Computed values

* thermal-mode ALD Mo on Mo(321) (precursor: Mo(C6H6)2, co-reactant: H2), doses: 10 Pa for 2 s then 100 Pa for 10 s, with 5 s purges: a mean-field microkinetic model on r2SCAN+rVV10//rev-vdW-DF2 (worse than guessing on published processes) (remark: this model missed its lab check; every site acts as a step edge in the model; the precursor already loosens a ligand as it lands; the model has no sink for the precursor's carbon, so any that stays limits growth; saturation is unsure, as dense layers rebuild the surface; no growth of Mo, with solid MoC favoured; that may be false, as this functional puts deposition too far uphill) net Mo loading per cycle at T = 300 °C 0.00 atoms/nm², net Mo loading per cycle at T = 400 °C 0.00 atoms/nm²